Calculated properties

compound  system  theory  remark  result
gas-phase dissociative electron attachment e⁻ + Sn(dmae)2 → Sn(dmae) + dmae⁻  dmae: 2-dimethylaminoethoxo  ωB97M-V//ωB97X-D3(BJ)  not checked against measurements  thermodynamic threshold energy at 0 K 2.33 eV
amorphous HfO2 on an amorphous Al2O3 substrate  Hf atom (bonded to 7 O at 1.99 to 2.50 Å; 2.9 Å from the defect's centre; 1.0 Å into the amorphous HfO2 from the interface) at interstitial H (charge +1; 0.6 Å into the amorphous HfO2 from the interface) in a stack  r2SCAN ΔSCF on HSE06 geometries  atoms' shifts narrowly missed their lab check; one small model of the interface; includes a wider rearrangement of the stack; the frozen core made Hf's shifts 21% too large in test molecules  defect-induced shift in the Hf 4f binding energy of the same atom 0.22 eV
MgZnO2(Pmc21):Mo_Mg 6.25%, 1.3×10²¹ cm⁻³  ordered alloy, periodic array of neutral dopants, at the undoped r2SCAN lattice, site symmetry 1, no spin-orbit coupling  r2SCAN  the same calculation in HSE06 missed its lab check; another form is close in energy, and other methods may prefer it  calculated Δ(E_C − E_V) on doping for the host-like band edges -0.070 eV
clean InSb(110)  reaction SiH4(g) → SiH3* + H* (dissociative adsorption; SiH3 goes to the Sb atom and H to the In atom) at two bonded surface atoms (bare In and bare Sb), 1.80 nm² cell  r2SCAN+rVV10  -  ZPE contribution to the surface reaction barrier E_a, referenced to the adsorbed reactant -0.05 eV; ZPE contribution to the saddle-point energy relative to the separated reactants -0.02 eV; zero-point vibrational contribution to ΔE_ads in the pre-reaction state 0.03 eV; ZPE(product) − ZPE(separated reactants) -0.01 eV
rhombohedral bismuth telluride  substitutional Ge impurity at the Bi site (Ge_Bi)  DD-RSH-CAM + a hydrogenic model with r2SCAN's band mass  spin-orbit coupling matters here, and is left out; this method missed its lab check  ε(1−/0) − E_v 0.00 eV; E_c − ε(1−/0) 0.70 eV
reactant complex of the gas-phase ligand exchange AlH(CH3CH(CH3)O)(CH3) + BH3 → AlH2(CH3CH(CH3)O) + BH2CH3  spin multiplicity 1  ωB97M-V//ωB97X-D3(BJ)  not checked against measurements  ΔH_298 with respect to the isolated reactants -161.6 kJ mol⁻¹
amorphous In-Ga-Zn oxide (In:Ga:Zn = 10:1:1)  In atom (with a share of the trapped electrons; neighbours O at 2.16, 2.17, 2.25, 2.30 and 2.39 Å; nearest metal In at 2.89 Å; 4.62 Å from the defect) at interstitial H (charge -1; as a hydroxyl; nearest metals Ga at 2.5 Å, In at 2.7 Å, In at 2.9 Å, In at 2.9 Å and In at 2.9 Å)  r2SCAN ΔSCF  not checked against measurements; a learned potential made the glass; metals trap two of the electrons, and in HSE06 such forms are almost never as stable as charge +1; without the cell's charged background, about 0.2 eV higher per unit of positive charge  In 3d core-level binding energy shift relative to the In average in the defect-free film -0.13 eV
bond scission of adsorbed CCCHO that gives CHCC* and O* on iridium (100)  -  rev-vdW-DF2  not checked against measurements  ΔE_r (each adsorbed species calculated separately) 0.39 eV
unmodified WO3(001) in the monoclinic phase  ordered monolayer of the thiol C7H8S (R-SH → RS* + H*, R = benzyl, H* on a surface anion)  optB88-vdW on rev-vdW-DF2 geometries  this kind of calculation missed its lab check; at one density or more, protons moved, so the layer isn't quite the equation's product  molecular surface concentration (1.84 or 3.69, whichever has the lower energy per molecule) 3.69 molecules/nm²
otherwise adsorbate-free AlN(10-10) surface  reaction Ga(C2H5)3(g) + NH2* → NH(Ga(C2H5)2)* + C2H6(g) (exchange with a surface group; the two bonds swap partners) at a surface Al atom, H bonded to a neighbouring N, A = 1.23 nm² per cell  rev-vdW-DF2//r2SCAN+rVV10  not checked against measurements  adsorption energy before reaction (negative if bound) -1.92 eV; E(separated products) − E(separated reactants) -1.46 eV; product-complex energy relative to the separated reactants (products adsorbed, not yet desorbed) -1.70 eV; desorption energy E_des (gaseous product) 0.25 eV
a-Ta2O5 with 4.7 OH/nm²  reaction O-H* + O-AlMe2* → (O)2AlMe* + CH4 (later ligand exchange; following O-H* + AlMe3 → O-AlMe2* + CH4; the grafted Al is bonded to one O and one OH of the surface), A = 1.27 nm² per surface cell  rev-vdW-DF2//r2SCAN+rVV10  not checked against measurements; one patch of a glass that a learned potential made  reaction energy ΔE_r to the isolated products -0.13 eV; overall reaction energy to separated products, best site found -0.85 eV; energy of reaction to the adsorbed products (desorption not included) -0.31 eV; desorption energy E_des (gaseous product) 0.18 eV
Sb2Te3 (antimony telluride)  lattice Te atom given an initial recoil energy, tetradymite structure, recoiling atom with 3 Sb bonds, 140-atom supercell, 0 K, at the r2SCAN+rVV10 lattice, PKA moving along [0.93 -1 0.07 -0.01], 36° from the nearest bond, trajectory line 1.8 Å from the Sb atom 2.4 Å ahead  r2SCAN molecular dynamics  not checked against measurements; from the kinematics of one head-on collision with a free atom  minimum incident H ion energy to transfer the threshold displacement energy (any surviving defect) 255 eV; minimum incident He ion energy to transfer the threshold displacement energy (any surviving defect) 67.2 eV; minimum incident B ion energy to transfer the threshold displacement energy (any surviving defect) 27.5 eV; minimum incident F ion energy to transfer the threshold displacement energy (any surviving defect) 17.6 eV; minimum incident Ar ion energy to transfer the threshold displacement energy (any surviving defect) 10.9 eV; minimum incident As ion energy to transfer the threshold displacement energy (any surviving defect) 8.51 eV